Calculations on CuCsTe [Cmcm] with r²SCAN+rVV10 yield a ΔEf of -0.61 eV per atom.
With r²SCAN, we obtain for a (4-3-11)-oriented surface of Pt4Th3 [R-3] an electron work function of 3.41 eV.